1. CuRbCs$_{4}$O$_{2}$Se [#123], nitrogen-for-oxygen substitution, 1 in 8: GGA-PBEsol net spin magnetic moment per cell 1 μB, largest atomic spin magnetic moment 0.396 μB
2. TaSr$_{3}$NaO$_{6}$ [#167], neutral sodium vacancy defect, 44-atom cell: HSE calculated largest gap near E$_{F}$ 5.199 eV, calculated energy of the lowest unoccupied state relative to the highest occupied state 0.000 eV, net spin magnetic moment per cell 1 μB, largest atomic spin magnetic moment 0.157 μB
3. Al$_{4}$ScLa$_{3}$O$_{12}$ [#229]: r²SCAN cell volume per atom 10 A^3/atom
4. ZrHfSc$_{6}$Mg$_{4}$ [#139]: PET-MAD-S 1.6 (machine-learned potential) compression modulus 52 GPa
5. Y$_{2}$MgTe$_{4}$ [#141], bismuth-for-tellurium substitution, 1 in 16: GGA-PBEsol substitution energy 2.3 eV
6. Ga$_{3}$In$_{2}$As$_{3}$Sb$_{2}$ [#8]: GGA-PBEsol wavenumber of the lowest-lying optical phonon at the Brillouin zone centre (negative if imaginary) 38.04 cm-1
7. BSe [P-3m1], sheet, 3 layers: PET-MAD-S 1.6+D3(BJ) (machine-learned potential) cleavage energy 0.4 J/m²
8. silicon monotelluride (SiTe) [#164]: r2SCAN+rVV10 (remark: doubtful) electronic density of states near the Fermi level (within about 0.4 eV) 0.152 states/eV per atom